Simulation summary

Formula  Symmetry  Method  Remark  Result
a-ScTaO4/4H-SiC insulator-semiconductor interface  -  r²SCAN with hybrid band edges  a learned potential made the glass  ΔEv (hole barrier) 2.16 eV
Mg(0001) [P63/mmc] grown on La2Hf2O7(110) [Fd-3m]  -  r²SCAN+rVV10  -  shortest nearest-neighbour distance across the interface 2.02 Å; interfacial dipole 1.86 eV
NaF(001) (rock salt structure)–W(110) interface  -  r²SCAN+rVV10  -  interfacial distance 2.40 Å
La4Ba3O9 (10-17)  R3  r2SCAN meta-GGA  -  specific surface energy 0.75 J/m²
Fm-3m Rh(110) on I-42d CuGaS2(110)  -  r²SCAN+rVV10 with HSE06 band edges  this method failed a lab check: a barrier's change between two metals on one substrate  ΦBn 1.07 eV; ΦBp 1.12 eV
strontium trisulfide  Aea2  r2SCAN meta-GGA  -  volume 25.2 Å³/atom
Ni(001) on B2O3(01−11) (trigonal boria structure)  -  r²SCAN+rVV10  this method failed a lab check: a work of adhesion's change between two substrates  interface separation energy 0.610 J/m²; interfacial work of adhesion (bounded above by 2γ of the metal) 0.607 J/m²; Young–Dupré contact angle 142 degrees
Pb2ZrTiO6(110) [I4mm] [perovskite (100)]/CdS(100) [F-43m] interface  -  r²SCAN+rVV10 with HSE06 band edges  -  valence band discontinuity ΔEv (positive if higher in Pb2ZrTiO6) 0.0973 eV
RuAs2(010) [Pnnm] grown on Al2O3(11-23) [R-3c], fit 2  -  r²SCAN+rVV10  -  work of separation per unit area 0.835 J/m²; shortest nearest-neighbour distance across the interface 1.90 Å; interfacial dipole 0.569 eV
Sr2ZnN2(001) [I4/mmm]/GaAs(110) [F-43m] interface  -  r²SCAN+rVV10 with HSE06 band edges  -  valence band discontinuity ΔEv (positive if higher in Sr2ZnN2) 0.669 eV; conduction band discontinuity ΔEc (positive if higher in Sr2ZnN2) 0.984 eV
Ge(100) [Fd-3m] grown on BiSe2(100) [C2/m]  -  r²SCAN+rVV10  -  work of separation per unit area 1.33 J/m²; shortest nearest-neighbour distance across the interface 2.43 Å; interfacial dipole -1.18 eV
YF3(010) (β-YF3 structure)–RuAl(110) interface  -  r²SCAN+rVV10  this method failed a lab check: a work of adhesion's change between two substrates  interface separation energy 0.500 J/m²; interfacial work of adhesion (bounded above by 2γ of the metal) 0.502 J/m²; Young–Dupré contact angle 144 degrees
Pt(111) [Fm-3m] grown on WC(10-10) [P-6m2]  -  r²SCAN+rVV10  -  work of separation per unit area 4.69 J/m²; shortest nearest-neighbour distance across the interface 1.99 Å; work function of Pt minus that of WC 0.331 eV
Zn2NCl  Pna21  r2SCAN meta-GGA  -  E_form -0.65 eV per atom
SrSnO3(001) (orthorhombic perovskite structure)–Bi(0001) interface  -  r²SCAN+rVV10  -  interfacial distance 2.18 Å
Ni9Mg5P7  P-6  r2SCAN meta-GGA  -  rigidity modulus 63 GPa; Young's modulus 164 GPa